crystal & space group & system & functional & calculated bandgap energy [eV] \\
\hline
tetragonal VNb₂GeSi₅ & I4mm & at 6 gigapascals & PBE & 0.00 \\